Calculated properties

We ran PBEsol on a neutral interstitial F atom in tetragonal WCuBa$_{2}$O$_{6}$ in I4/mmm (30 atoms per supercell, pure elements as reference) and found that its defect formation energy is -0.36 eV. We ran HSE06 on a neutral Zr-on-Ti antisite in cubic Ti$_{3}$ZrN in Pm-3m (40 atoms per supercell, pure elements as reference) (remark: doubtful: it includes the strain energy of another functional's geometry) and found that its defect formation energy is 0.15 eV. When a neutral vacancy on the La sublattice (next to 5 Ge and 2 Pd) in orthorhombic PdLa$_{3}$Ge$_{3}$ in Imm2 (35 atoms per supercell, pure elements as reference) is calculated with optPBE-vdW (remark: doubtful: it includes the strain energy of another functional's geometry), the defect formation energy is 2.96 eV. When a neutral Si vacancy in La4Si3 in I-43d (28-atom cell, La-rich) is calculated with PBEsol, the defect formation energy is 0.31 eV. We ran r2SCAN+rVV10 on a neutral Mo-on-Ni antisite (next to 2 Mo and 10 Ni) in tetragonal Ni$_{8}$Mo in I4/mmm (Mo-rich case, periodic cell with 27 atoms) (remark: doubtful: it includes the strain energy of another functional's geometry) and found that its defect formation energy is 0.56 eV. We ran LDA on a neutral vacancy on the Te sublattice (site 2 of 2) in triclinic ordered GaTe$_{0.5}$Se$_{0.5}$ in P-1 (32 atoms per supercell, pure elements as reference) (remark: doubtful: it includes the strain energy of another functional's geometry) and found that its defect formation energy is 2.81 eV. We ran PBEsol on a neutral vacancy on the Se sublattice in tetragonal Zn$_{4}$S$_{2}$SeTe in P-4m2 (32 atoms per supercell, pure elements as reference) and found that its defect formation energy is 3.60 eV. We ran MACE-MPA-0 (machine-learned potential) on a neutral vacancy on the O sublattice (site 3 of 8) in monoclinic Sn$_{2}$ZnCd$_{3}$O$_{8}$ in Pm (28 atoms per supercell, pure elements as reference) and found that its defect formation energy is 3.73 eV.